Simulation summary

formula; space group; case; theory; remark; result
hydroxylated α-Al2O3(0001) (15.3 bridging OH/nm²); -; "C atom (in a molecule with no bond to the surface; bonded to H and 2 C; one of 5 alike) of intact adsorbed SiPh(OMe)3, adsorption density 0.73 nm⁻²"; r2SCAN on r2SCAN+rVV10 geometries; -; "C Bader charge (ground state) -0.04 e; net Bader charge of the core-ionized carbon atom, core-hole charge included -1.22 e; ΔN_Bader of the adsorbate (core-hole state minus ground state, overestimates charge transfer) 0.08; max–min spread in initial-state C 1s chemical shifts among like atoms 0.09 eV"
surface reaction CHOH_ads → COH_ads + H_ads on RuAl(110), Al/Ru termination; -; -; harmonic transition-state theory on r2SCAN+rVV10//rev-vdW-DF2; "the same calculation in rev-vdW-DF2 missed its lab check on barriers; the saddle is mainly another motion than the bond's breaking; the slab's lower magnetic state isn't used"; "200 °C forward rate constant, log10(k/s⁻¹) 9.9; 300 °C forward rate constant, log10(k/s⁻¹) 10.5; 400 °C forward rate constant, log10(k/s⁻¹) 10.9; log10 of the site-normalized backward rate constant in s⁻¹ at unit coverages, 300 °C 2.0"
single-layer HfSe2 stacked on polar single-layer In2Te3 with the α-In2Se3 structure; -; 2×2 top layer, 30° interlayer rotation, √3×√3 polar bottom layer strained to fit, its intrinsic dipole pointing away from HfSe2 above its sixfold side; rev-vdW-DF2 with spin-orbit coupling; not checked against measurements; "VBM vs. top-side vacuum level at Γ (supercell, folded BZ) -5.490 eV; proportion of the valence-band-edge state localised in layer 1 from the bottom 1 %; proportion of the valence-band-edge state localised in layer 2 from the bottom 99 %; conduction band minimum at the supercell Γ point relative to the vacuum level above -5.197 eV; layer 1 character of the conduction-band minimum (bottom layer = 1) 2 %; layer 2 character of the conduction-band minimum (bottom layer = 1) 98 %"
anatase-type TiO2–SnO2 superlattice with (001) stacking; -; layers alternately 2 and 1 cation planes thick, unstressed cell, SG I41/amd; DD-PBE0 on r2SCAN+rVV10 geometries; not checked against measurements; theoretical band gap E_g 3.79 eV
Si(100)-(2×1), with one H on each dimer atom; -; "etch step (*Si)SiI3 → *SiI + SiI2(g) (SiI2 leaving; once the site has reacted with 2 HI), 1.18 nm² cell"; HSE06-D3(BJ)//r2SCAN+rVV10; "r2SCAN+rVV10 missed its lab check on barriers; may include the relief of strain in an etched pit"; ΔE‡_rev (adsorbed products → TS) 0.24 eV
molybdenum diffusing along a symmetric Σ3 (112)[1-10] tilt grain boundary in BCC tungsten; -; -; DFT (PBEsol); the same calculation in r2SCAN missed its lab check; "Mo_W–V_W pair migration barrier along [1-10] 1.63 eV; Mo_W–V_W pair migration barrier along [11-1] 1.38 eV"
ferroelectric SrBi2Ta2O9; -; N_i, μ_i = μ_i(pure element) for every species; r2SCAN with HSE06 band edges; "a lower state may be missing; not checked against measurements"; "formation energy (E_F = E_g/2) 2.67 eV; most stable charge state with the Fermi level at midgap 3 e"
transition state of the gas-phase reaction MoO2(acac)2 + C6H5OH → MoO(OC6H5)(acac)2(OH); -; "singlet path; second reactant: a molecular model of a phenolic hydroxyl; surface modeled: an oxidised carbon mask, or a resist; acac: acetylacetonate"; ωB97X-D3(BJ); -; "imaginary frequency magnitude 1244 1/cm; net Hirshfeld charge on the first reactant moiety 0.09 e"
freestanding (010)-oriented monoclinic Hf0.5Zr0.5O2 (P21/c) thin film with a thickness of 6 cation layers; -; alternating Hf and Zr planes, +3% biaxial strain, clean surfaces; r2SCAN+rVV10; not checked against measurements; "modulus of the in-plane polar displacement u_IP (cations relative to anions, slab centre) 0.102 Å; magnitude of the out-of-plane cation off-centering relative to the anions at the slab center 0.006 Å"
cubic diamond (C); -; Au_C, charge 0, spin 3/2, about Td symmetry, nucleus: C with 4 C at 1.54 to 1.56 Å, 2.96 Å from the atom with the most spin, mean of 12 alike; r2SCAN on HSE06 geometries; -; net spin within the atom's Voronoi cell 0.018 electrons
thermal MoOCl4–(CH3)2NNH2 ALD cycle for Mo2N on the Mo/N-terminated (001) face of β-Mo2N; -; doses: 10 Pa for 2 s then 100 Pa for 10 s, with 5 s purges; a mean-field microkinetic model on rev-vdW-DF2 (worse than guessing on published processes); "this model missed its lab check; the model lacks some of a nitride's states, so a lack of growth may be false; no growth of Mo2N; that may be false, as this functional puts deposition too far uphill"; "net number of Mo atoms deposited per unit area per cycle at 400 °C -0.043 atoms/nm²; net number of N atoms deposited per unit area per cycle at 400 °C -0.021 atoms/nm²"
tetragonal HfO2:Al,P (P42/nmc, 3.12% Al and 3.12% P relative to all cations); -; 0 GPa, Hf30AlPO64 quasirandom supercell, single configuration; r2SCAN+rVV10; "not checked against measurements; the tetragonal cell is distorted, and is tetragonal only on average"; "shortest lattice parameter of the pseudocubic cell 5.040 Å; intermediate edge length of the pseudocubic cell 5.041 Å; max(a_pc, b_pc, c_pc) 5.176 Å"
beta-Si3N4; -; B_Si–C_N complex, N site with 3 Si ligands, mean bond length 1.73 Å, net spin moment 0 μB when the charge is +2 and 1 μB when it is +1; r2SCAN meta-GGA; "a lower electronic state was found; one charge would lose its carrier to a band; such barriers missed their lab check, and real ones can be far lower"; classical activation energy for hole capture at charge +1, from the CC diagram 0.73 eV
lanthanum-doped ZrO2 in the polar Pca2_1 phase, La on 6.25% of cation sites with compensating V_O on 1.56% of O sites; -; coherent with the (111) plane of the polar phase at -2% biaxial strain, in its own most stable orientation, one SQS supercell (Zr30La2O63); r2SCAN+rVV10; not checked against measurements; "shortest lattice parameter of the pseudocubic cell 5.073 Å; intermediate edge length of the pseudocubic cell 5.107 Å; max(a_pc, b_pc, c_pc) 5.255 Å"
amorphous SiO2 (4.1 OH/nm²); -; "etch step (*O)SiF3 + HF(g) + NH3(g) → *OH + NH3(g) + SiF4(g) (HF breaking the last Si-O back bond, with NH3 as the proton's relay; once the site has reacted with 2 HF), site with one Si atom initially bonded to three F (1.57, 1.57, 1.57 Å) and one O (1.59 Å), 1.45 nm² surface cell"; HSE06-D3(BJ)//r2SCAN+rVV10; "not checked against measurements; one patch of a glass that a learned potential made; one site of one small amorphous model; the surface is metastable, as it has a lower form"; E_des,total (both gaseous products) 0.90 eV
an O vacancy near the interface of amorphous Al2O3 on β-Ga2O3(-201); -; 5.0 Å into the amorphous Al2O3 from interface 1; TASK; "one site in one model; one charge is only metastable; a lower structure may be missing; the same calculation in HSE06 missed its lab check"; "Fermi-level position of the +2/+1 charge-state crossover above the β-Ga2O3 VBM 4.81 eV; Fermi-level position of the +2/0 charge-state crossover above the β-Ga2O3 VBM 4.26 eV"
amorphous In2O3; -; "In atom (bonded to 6 O; 3.84 Å from the defect) at interstitial H (charge -1; as a hydroxyl; nearest metals In at 2.6 Å, In at 2.7 Å, In at 2.8 Å, In at 3.5 Å and In at 3.6 Å)"; HSE06 on r2SCAN geometries; "such values missed their lab check, which had only other elements; a learned potential made the glass; the structure isn't a minimum in HSE06; it may ionize in a larger cell; metals trap two of the electrons, and in HSE06 such forms are almost never as stable as charge +1; includes a lasting rearrangement of the glass"; C_Q(¹¹⁵In) -154 MHz
the gas-phase ligand exchange HfH2Cl2 + AlH3 → HfH3Cl + AlH2Cl; -; -; collision-limit rate theory on r2SCAN-D4//ωB97X-D3(BJ); "not checked against measurements; no saddle was found, and the real rate may be far lower; the pair may be trapped as a complex"; "log10 of an upper bound on the high-pressure-limit rate coefficient in cm³ molecule⁻¹ s⁻¹ at 100 °C -17.1; log10 of an upper bound on the high-pressure-limit rate coefficient in cm³ molecule⁻¹ s⁻¹ at 200 °C -15.3; log10 of an upper bound on the high-pressure-limit rate coefficient in cm³ molecule⁻¹ s⁻¹ at 300 °C -14.1; log10 of an upper bound on the high-pressure-limit rate coefficient in cm³ molecule⁻¹ s⁻¹ at 400 °C -13.3"
single-layer WSe2 with an amorphous HfO2 overlayer; -; "Se vacancy with added 2 F (charge -1; spin moment 1 μB; 1.3 Å into the monolayer WSe2 from the interface; nearest its centre are F at 1.0 Å, F at 1.4 Å and W at 2.8 Å) in a stack"; PBEsol on HSE06+D3(BJ) geometries; "atoms' shifts narrowly missed their lab check; one small model of the interface"; "defect-induced initial-state W 4f CLS of a single atom at 2.8 Å from the centre of the defect 0.18 eV; defect-induced initial-state W 4f CLS of a single atom at 2.9 Å from the centre of the defect -0.47 eV; defect-induced initial-state W 4f CLS of a single atom at 3.0 Å from the centre of the defect 0.14 eV; defect-induced initial-state Hf 4f CLS of a single atom at 3.0 Å from the centre of the defect -0.65 eV; initial-state Se 3d BE shift due to the defect for the atom with the lower of 2 distinct values 3.1 Å from its center -0.25 eV; defect-induced Se 3d core-level binding energy shift (initial-state approximation, single atom at 3.1 Å from the defect centre, higher-valued of 2 groups there) -0.13 eV"
the gas-phase addition RuO4 + H2S → RuO3(OH)(SH); -; -; ωB97X-D3(BJ); "a species has a lower, rearranged form; a ground state's spin is unsure"; q_Hirshfeld(Ru) in the product 0.94 e
Hf1 O2; -; primary O recoil, 192-atom baddeleyite supercell (monoclinic, a < b < c, β = 99°) at 0 K, recoiling atom bonded to 4 Hf, launched along [1 0.58 -0.25] 31° away from a bonded-neighbour direction, passing the O atom 2.8 Å ahead at 1.0 Å, one trajectory, recoil energy 35.7 eV; r2SCAN meta-GGA; not checked against measurements; maximum potential energy along the trajectory relative to the perfect crystal 25.94 eV
short-circuited TiN(111)/wz-Al0.67Sc0.33N(0001)/TiN(111) heterostructure with each electrode terminated by its Ti plane; -; 8 cation planes thick, ordered alloy with zigzag chains of the rarer cation, rock-salt TiN strained to fit the film, single domain, with 1/3 F added for each outermost cation at its top interface, polarized toward the top interface; PBEsol on r2SCAN+rVV10 geometries; "not checked against measurements; the electrode is strained by up to 5.6%"; E_z in the film (+z along the out-of-plane polarization) 3.4 MV/cm
gaseous ZnH(iPr); -; name: hydrido(isopropyl)zinc; binary-encounter-Bethe (BEB) theory on G0W0 levels//ωB97X-D3(BJ); not checked against measurements; "total electron-impact ionization cross section at 10 eV 0.148 Å²; total electron-impact ionization cross section at 12 eV 0.520 Å²; total electron-impact ionization cross section at 15 eV 1.88 Å²; total electron-impact ionization cross section at 20 eV 4.62 Å²; total electron-impact ionization cross section at 30 eV 8.55 Å²; total electron-impact ionization cross section at 50 eV 11.7 Å²"
one Cu atom filling a single Al vacancy in the top atomic layer of the Al-terminated (100) facet of NiAl; -; -; rev-vdW-DF2; -; "z(Cu) − z(top atoms of clean surface) -0.05 Å; displacement Δr of Cu from its nominal lattice site 0.05 Å; Cu–Ni nearest-neighbour distance 2.49 Å; Cu–Al nearest-neighbour distance 2.76 Å; Cu Bader charge -0.24 e; maximum host-atom displacement 0.10 Å"
amorphous In-Ga mixed oxide with a molar In-to-Ga ratio of 3:1; -; "Ga atom (bonded to 4 O; 3.68 Å from the defect) at interstitial H (charge -1; as a hydroxyl; nearest metals Ga at 2.7 Å, Ga at 2.7 Å, In at 2.8 Å, In at 2.8 Å and Ga at 3.2 Å)"; r2SCAN meta-GGA; "such values missed their lab check; a learned potential made the glass; metals trap two of the electrons, and in HSE06 such forms are almost never as stable as charge +1; includes a lasting rearrangement of the glass"; "NQCC C_Q for Ga-71 23.8 MHz; quadrupolar asymmetry 0.20"
pristine (101) facet of anatase TiO2; -; "C atom (in C9H21O3Ti; bonded to 3 H and C; one of 6 alike) of the adsorbed product of the step Ti(OiPr)4 → Ti(OiPr)3* + OiPr*, adsorption density 0.86 nm⁻²"; r2SCAN+rVV10; the product may have lower forms; "C–H bond length 1.09 Å; r(C-C) 1.51 Å; z coordinate relative to the highest non-hydrogen atom of the slab without adsorbate 3.1 Å"
TiI4 on NH-covered TiN(111) (θ = 1 ML NH, next-layer N sites); -; molecular adsorption, coverage 1.08 nm⁻²; r2SCAN+rVV10; "not checked against measurements; an idealized termination"; E_ads (negative for stable adsorption) -1.42 eV
Sb in place of one Ta atom 3.3 Å below the N-terminated ε-TaN(10-11) surface; -; -; rev-vdW-DF2; -; "z(Sb) − z(top atoms of clean surface) -3.33 Å; displacement Δr of Sb from its nominal lattice site 0.03 Å; Sb–N nearest-neighbour distance 2.19 Å; Sb–Ta nearest-neighbour distance 2.87 Å; Sb Bader charge 0.70 e; maximum host-atom displacement 0.25 Å"
silicon dangling bond with three oxygen back bonds near the interface between SiO2 and Si(001) (model 3); -; 3.6 Å into the amorphous SiO2 from interface 2, total charge 0, reaction: Si-H + NH3 → Si-NH2 + H2; HSE06 hybrid DFT; "one path at one site in one model; an end point may not be fully relaxed; the reactants have a lower arrangement; not checked against measurements"; energy of the initial state with respect to a lone neutral passivated site and a free NH3 molecule 0.21 eV
adsorbate-free MgO(100); -; ordered monolayer of the carboxylic acid C9H18O2 (R-COOH → RCOO* + H*, R = octyl, H* on a surface anion), surface density 4.55 molecules per nm², 2 in each cell; optB88-vdW on rev-vdW-DF2 geometries; "this kind of calculation missed its lab check; such changes were mostly too negative"; WF shift vs. uncoated substrate (flat-band vacuum-level step) 1.00 eV
a-Ga2O3; -; "O atom (bonded to 2 Ga; to 3 Ga without the defect; 1.60 Å from the defect) at interstitial H (charge -1; as a hydroxyl; nearest metals Ga at 2.4 Å, Ga at 2.4 Å, Ga at 2.5 Å, Ga at 3.0 Å and Ga at 3.2 Å)"; r2SCAN meta-GGA; "such values missed their lab check; a learned potential made the glass; metals trap two of the electrons"; "¹⁷O C_Q 4.78 MHz; quadrupolar asymmetry 0.59"
zinc-blende ZnSe; F-43m; V_Se–V_Zn complex, ground-state structure at each charge state q; r2SCAN meta-GGA; not checked against measurements; "relaxation volume in charge state 0 2.1 Å3; slope of the defect formation energy versus biaxial strain in the (001) plane (tensile positive) for charge state 0 -7 meV/%; lowest slope of formation energy vs. tensile strain among defect orientations, uniaxial stress along [110], charge 0 -11 meV/%; rate of change of the formation energy with uniaxial-stress tensile strain along [110], q = 0, highest value over orientations 4 meV/%"